{"compound": "CaH2", "space_group": "Fm-3m, #225", "method": "r2SCAN", "remark": "doubtful: it includes the strain energy of another functional's geometry", "total energy with respect to the Pnma structure [meV/atom]": 25.03}
{"compound": "PtSi", "space_group": "Pm-3m, #221", "method": "LDA (VWN)", "remark": "doubtful: it includes the strain energy of another functional's geometry", "total energy with respect to the Pnma structure [meV/atom]": 467.5}
{"compound": "BaCl2", "space_group": "P-3m1, #164", "method": "TPSS", "remark": "doubtful: it includes the strain energy of another functional's geometry", "total energy with respect to the Pnma structure [meV/atom]": 96.80}
{"compound": "GeS", "space_group": "F-43m, #216", "method": "PET-OMat-S (machine-learned potential)", "remark": "doubtful: it includes the strain energy of another functional's geometry", "total energy with respect to the Pnma structure [meV/atom]": 270.6}
{"compound": "YGaO3", "space_group": "C2/m, #12", "method": "PBEsol", "total energy with respect to the Pnma structure [meV/atom]": 148.1}
{"compound": "cubic SrZrO3", "space_group": "Pm-3m", "method": "LDA", "remark": "doubtful: it includes the strain energy of another functional's geometry", "total energy with respect to the Pnma structure [meV/atom]": 69.12}
{"compound": "CsPbBr3", "space_group": "Amm2", "method": "PBEsol", "remark": "doubtful", "total energy with respect to the Pnma structure [meV/atom]": 9.94}
{"compound": "Mg2SiO4", "space_group": "P-3m1, #164", "system": "initially P-3m1", "method": "SevenNet-l3i5 (machine-learned potential)", "total energy with respect to the Pnma structure [meV/atom]": 60.71}
{"compound": "BaI2", "space_group": "P-62m", "method": "PBEsol+D3(BJ)", "total energy with respect to the Pnma structure [meV/atom]": -1.35}
{"compound": "ZrO2", "space_group": "C2/m", "method": "r2SCAN", "total energy with respect to the Pnma structure [meV/atom]": -130.4}
{"compound": "MnO2", "space_group": "I41/amd, #141", "method": "LDA", "remark": "not the ground state; doubtful: it includes the strain energy of another functional's geometry", "total energy with respect to the Pnma structure [meV/atom]": 66.17}